DFT results

Task: estimate the GGA-PBEsol result for TaPt₅ (C2/m) (-3% isotropic strain within the (001) plane).
Answer: cell volume per atom 14.9 Å3/atom